According to vdW-DF2, NF3 adsorbed on bare cubic TaN(100), distorted (coverage 0.65 per nm², reacted: split into N (on Ta) and 3 × F (on Ta), 3 F-N bonds opened) (remark: the slab relaxes otherwise than in r2SCAN+rVV10; the thin slab distorts; the surface is metastable, as it has a lower form) has a shortest N_ads–Ta_surf bond distance of 1.90 Å.